DFT results

HSE06 at r²SCAN's lattice run on monoclinic ZrO2 in P21/c, C on O's site next to Ti on Zr's site, charge +2, at a 3-fold site of O, C1 symmetry, local vibrational mode: the only one (remark: its lab check passed, but had no case like this) finished: ω_harm = 955 cm⁻¹